Computed values

tetragonal Zn₄Ba₄N (I4/mmm), Sr_Ba defect, 1 of 16 replaced / hybrid DFT (HSE06) / density of states within about 0.4 eV of the Fermi level: 0.621 states/eV per atom
(100) orthorhombic Zn₂NBr surface (Pna2₁), slab thickness = 6.2 Å / DFT (PBEsol) / ionization energy: 5.69 eV